Computed values

- Si3Sb4 (Fd-3m): r2SCAN meta-GGA volume 26.2 Å³/atom